Compound; Space group; Case; expt.; Theory; Electron effective mass [m_e]
monoclinic ordered In1.5Al0.5O3; Cm, monoclinic; -; -; PBEsol; 0.19
tetragonal zinc chromite; I4_1/amd, tetragonal; -; -; LDA+U; 0.82
tetragonal SnTi2Pb3O9; P4/mmm, tetragonal; 3 GPa; -; r2SCAN; 0.74
orthorhombic ordered Sc0.5In0.5N; Pna2_1, orthorhombic; -; -; LDA; 0.50
palmierite-type Sr3P2O8; -; -0.8% biaxial strain parallel to (0001); -; mBJ; 2.04
TeSnO4; Cmmm; -; -; PBEsol; 0.44
hexagonal Cd2MgS3; P6_3mc, hexagonal; +2% biaxial strain parallel to (10-10); -; LDA; 0.15
MgZnF4; I41/amd; at 7.5 GPa; -; PBE; 0.47
monoclinic ordered Si2.5Ge0.5N4; Pm, monoclinic; -2.4% uniaxial deformation along [010]; -; PBEsol; 0.74
trigonal ordered Ga0.5Al0.5P; P3m1, trigonal; -; -; rev-vdW-DF2; 0.28
low quartz (silicon(IV) oxide); -; +1.5% biaxial strain parallel to (0001); SiO2 (amorphous): electron mass = 0.5 m_e (film, tunnelling effective mass, thermally grown thin oxide, Fowler-Nordheim tunnelling); PBE+D4; 0.50
Pb3HfZr2O9; P3m1; +3% biaxial strain in the (0001) plane; -; PBEsol; 0.37